Calculated properties

* cubic aluminum (space group Fm3̄m, No. 225), Sb substituting for Al at an intrinsic stacking fault (ISF) on (111): r²SCAN (VASP) (remark: this method missed its lab check) change in fault energy per 1% of sites, estimated for a dilute random solid solution -7.1 mJ/m²